First-principles data

Task: estimate the PBEsol result for orthorhombic TiNi2 [Cmcm] (ε_[010] = +2%, uniaxial).
Answer: lowest optical phonon at the zone centre (negative if imaginary) 124.4 cm⁻¹

Task: estimate the PET-MAD-S 1.6+D3(BJ) (machine-learned potential) result for monoclinic BaCdH2O2At2 [Cm].
Answer: lowest optical phonon at the zone centre (negative if imaginary) 31.78 cm⁻¹